Computed values

| Formula | Space group | System | Method | Remark | Result |
|---|---|---|---|---|---|
| clean Ru(0001) compared with amorphous SiO2 with an OH density of 4.1 nm⁻² | - | initial uptake of bis(ethylcyclopentadienyl)ruthenium after the inhibitor 2,2,6,6-tetramethyl-3,5-heptanedione (enol) (100 Pa; a layer with a one-molecule gap in each cell wherever it stays), precursor at 10 Pa | transition-state theory on optB88-vdW//r2SCAN+rVV10 (no better than guessing on published processes) | r2SCAN+rVV10 missed its lab check on sticking probabilities; first steps on ideal surfaces, not a film's selectivity; one patch of a glass that a learned potential made; the limits are for a further step that takes 1 s or no time; the slab has a lower form; this approach missed its lab check on selectivity; uptake on Ru(0001) is rough; uptake on SiO2 may be too low | lower bound on the base-10 logarithm of the uptake rate on Ru(0001) relative to SiO2 at 250 °C 6.4; lower bound on the base-10 logarithm of the uptake rate on Ru(0001) relative to SiO2 at 350 °C 5.7; log10(uptake rate on Ru(0001) / uptake rate on SiO2) at 250 °C, upper limit 10.6; log10(uptake rate on Ru(0001) / uptake rate on SiO2) at 350 °C, upper limit 11.3 |
| amorphous InGaZnO4 of low density (5.24 g/cm³) | - | In atom (bonded to 5 O; to 6 O without the defect; 2.85 Å from the defect) at interstitial H (charge -1; as a hydroxyl; nearest metals Ga at 2.5 Å, In at 2.6 Å, In at 2.9 Å, Ga at 2.9 Å and In at 3.0 Å) | r2SCAN meta-GGA | not checked against measurements; a learned potential made the glass; metals trap two of the electrons, and in HSE06 such forms are almost never as stable as charge +1; includes a lasting rearrangement of the glass; without the cell's charged background, about 0.2 eV higher per unit of positive charge; with the core hole its sign may differ | In 1s XPS binding energy shift (initial-state approximation) referenced to the mean of all In sites in the defect-free film 0.23 eV; initial-state In 1s core-level binding energy shift relative to the same atom in the defect-free structure 0.45 eV |
| Mo2CoB2 | Immm, No. 71 | - | r2SCAN meta-GGA | not checked against measurements | ballistic-limit conductance per cross-sectional area, current crossing the (001) plane 0.582 ×10¹⁵ S/m²; ballistic-limit conductance per cross-sectional area, current crossing the (100) plane 0.725 ×10¹⁵ S/m²; ballistic-limit conductance per cross-sectional area, current crossing the (010) plane 0.815 ×10¹⁵ S/m²; ballistic-limit conductance per cross-sectional area, current crossing the (110) plane 0.748 ×10¹⁵ S/m²; ballistic-limit conductance per cross-sectional area, current crossing the (101) plane 0.708 ×10¹⁵ S/m²; ballistic-limit conductance per cross-sectional area, current crossing the (011) plane 0.759 ×10¹⁵ S/m² |
| clean C54-TiSi2(001) with adsorbed O2 | - | coverage 0.64 per nm², intact | r2SCAN+rVV10 | the thin slab distorts; the surface is metastable, as it has a lower form; at best metastable, as a reacted form is lower in r2SCAN+rVV10 | adsorption-induced deformation energy of the surface 0.29 eV; adsorbate preparation energy 1.35 eV; interaction energy of the deformed adsorbate and surface -5.19 eV; E_ads,nl (nonlocal dispersion part of the adsorption energy) -0.14 eV; change in zero-point vibrational energy on adsorption 0.05 eV; highest harmonic ν̃ of the adsorbate 839 cm^-1 |